crystal	symmetry	system	method	result
TiAu2Zn	Fm-3m	(111) surface, ending in half a plane of Zn over Au	r2SCAN	outward displacement of the outermost Zn atoms relative to the slab centre -0.39 Å
body-centered cubic sodium	-	(100) surface, terminated by half a layer of Na, with Na beneath	r2SCAN	outward displacement of the outermost Na atoms relative to the slab centre -0.23 Å
TaZn2	P63/mmc	(10-10) surface, ending in half a plane of Zn over 2 Zn and Ta2Zn	r2SCAN	outward displacement of the outermost Zn atoms relative to the slab centre -0.29 Å
ZrMn6Sn6	P6/mmm	(10-11) surface, ending in 2 Sn over 3 Mn	r2SCAN	outward displacement of the outermost Sn atoms relative to the slab centre 0.03 Å
MgCd4S5	I-4	(110) surface, ending in half a plane of S over Cd, S and Cd	r2SCAN+rVV10	outward displacement of the outermost S atoms relative to the slab centre 0.09 Å
orthorhombic MgHf2O5	Cmcm	(001) surface, terminated by half a layer of MgO, with O beneath	r2SCAN	outward displacement of the outermost Mg atoms relative to the slab centre -0.23 Å; outward displacement of the outermost O atoms relative to the slab centre -0.13 Å
orthorhombic ZnV3O8	Iba2	(010) surface, terminated by half a layer of O, with half a layer of O and O beneath	r2SCAN+U	outward displacement of the outermost O atoms relative to the slab centre 0.04 Å
triclinic C8H7NdO9	P-1	(010) surface, Nd-terminated, with HO3 beneath	r2SCAN+rVV10	outward displacement of the outermost Nd atoms relative to the slab centre -0.68 Å
PdCrO2	R-3m	(10-11) surface, ending in half a plane of Pd over O	r2SCAN	outward displacement of the outermost Pd atoms relative to the slab centre -0.36 Å
monoclinic AgRh(SO4)2	C2/m	(101) surface, O-terminated, with 3 O beneath	r2SCAN	outward displacement of the outermost O atoms relative to the slab centre 0.12 Å
SeO2	P42/mbc	(201) surface, ending in O over Se	r2SCAN+rVV10	outward displacement of the outermost O atoms relative to the slab centre 0.42 Å
cubic magnesium cobalt sulfide (MgCo2S4)	Fd-3m	(111) surface, terminated by half a layer of Co, with Mg beneath	r2SCAN	outward displacement of the outermost Co atoms relative to the slab centre -0.41 Å
tetragonal Ti2OF5	I4/mmm	(112) surface, terminated by half a layer of Ti2F2, with OF3 beneath	r2SCAN	outward displacement of the outermost Ti atoms relative to the slab centre -0.90 Å; outward displacement of the outermost F atoms relative to the slab centre 0.76 Å
tetragonal Na4UO5	I4/m	(110) surface, Na-terminated, with O beneath	r2SCAN	outward displacement of the outermost Na atoms relative to the slab centre -0.14 Å
monoclinic PdAu2F8	P2_1/c	(11-1) surface, terminated by half a layer of F, with F (out of AuF), Au (out of AuF), half a layer of F and F beneath	r2SCAN	outward displacement of the outermost F atoms relative to the slab centre -0.22 Å
triclinic Ba2BiIrO6	P-1	(111) surface, terminated by half a layer of Bi, with Ba beneath	r2SCAN	outward displacement of the outermost Bi atoms relative to the slab centre -0.14 Å
TmCuSn	P63/mmc	(21-30) surface, ending in half a plane of Tm over CuSn	r2SCAN	outward displacement of the outermost Tm atoms relative to the slab centre -0.36 Å
Sc5In2Te2	Cmce	(001) surface, ending in 2 Sc over In	r2SCAN	outward displacement of the outermost Sc atoms relative to the slab centre -0.29 Å
tetragonal sodium tetraphenylborate (C24H20BNa)	I-42m	(110) surface, H-terminated, with C beneath	r2SCAN+rVV10	outward displacement of the outermost H atoms relative to the slab centre 0.12 Å
monoclinic ordered In1.75Ga0.25O3	C2/c	(21-1) surface, terminated by 3 O, with 2 O beneath	r2SCAN	outward displacement of the outermost O atoms relative to the slab centre 0.01 Å
L21 Co2MnAl	-	(111) surface, terminated by half a layer of Mn, with Co beneath	r2SCAN	outward displacement of the outermost Mn atoms relative to the slab centre -0.03 Å
LaPd2Ga3	P6/mmm	(10-11) surface, ending in half a plane of Ga over Pd	r2SCAN	outward displacement of the outermost Ga atoms relative to the slab centre -0.20 Å
monoclinic Hg2SnS2Br2	P2_1/c	(10-2) surface, S-terminated, with Hg, S and Sn beneath	r2SCAN+rVV10	outward displacement of the outermost S atoms relative to the slab centre 0.05 Å
orthorhombic WMn2B4	Immm	(112) surface, B-terminated, with MnB beneath	r2SCAN	outward displacement of the outermost B atoms relative to the slab centre -0.07 Å
Zr5Si3N	P63/mcm	(11-22) surface, ending in Si over 2 Zr	r2SCAN	outward displacement of the outermost Si atoms relative to the slab centre -0.23 Å
cubic Li2Ca	Fd-3m	(100) surface, terminated by half a layer of Li, with Ca beneath	r2SCAN	outward displacement of the outermost Li atoms relative to the slab centre -0.21 Å
Ca3Pd2	R-3	(11-26) surface, ending in Ca3Pd over Ca3Pd4	r2SCAN	outward displacement of the outermost Pd atoms relative to the slab centre -0.37 Å
tetragonal strontium magnesium tungstate (Sr2MgWO6)	I4/m	(100) surface, O-terminated, with O beneath	r2SCAN	outward displacement of the outermost O atoms relative to the slab centre -0.19 Å
tetragonal BiAl2S4	P4/nnc	(110) surface, terminated by half a layer of Bi, with S beneath	r2SCAN	outward displacement of the outermost Bi atoms relative to the slab centre -0.46 Å
A-type lanthanum oxide	-	(0001) surface, O-terminated, with La beneath	r2SCAN	outward displacement of the outermost O atoms relative to the slab centre -0.05 Å
Ba4Fe3Se10	P21/c	(011) surface, ending in Ba over Se	r2SCAN+rVV10	outward displacement of the outermost Ba atoms relative to the slab centre -0.22 Å
Ba3In(BO3)3	R-3	(31-42) surface, ending in Ba (out of Ba3B3O3) over O, half a plane of O, half a plane of O, Ba2B3O3 (out of Ba3B3O3) and 3 O	r2SCAN	outward displacement of the outermost Ba atoms relative to the slab centre -0.11 Å